Computed values

Crystal; Space group; Case; Theory; Remark; Result
ZrHfO4; Pc, no. 7; Al_Hf-Sc_Hf complex, polar orthorhombic phase, Hf and Zr in alternate (001) planes, charge -1, spin 1/2, about C1 symmetry, nucleus: O with 1 Al at 1.91 Å, 1 Zr at 2.33 Å and 1 Sc at 2.58 Å, with the most spin; DFT-HSE06; this charge is never the stable one; "isotropic ¹⁷O hyperfine coupling a -48.1 MHz; axial ¹⁷O hyperfine coupling b (A∥ = a + 2b) -118 MHz; quadrupole coupling eQVzz/h of ¹⁷O -12.7 MHz; field-gradient asymmetry η 0.40; net spin on the atom (in its Voronoi cell) 0.773 electrons; net s spin on the atom (in its PAW sphere) 0.012 electrons"
MgO; Fm-3m; N on O's site next to Na on Mg's site, in its lowest form at each charge; DFT-HSE06; not checked against measurements; "relaxation volume (charge -1, Fermi level at the valence band top) 8.6 Å³; relaxation volume (charge -1, Fermi level at the conduction band bottom) -1.7 Å³"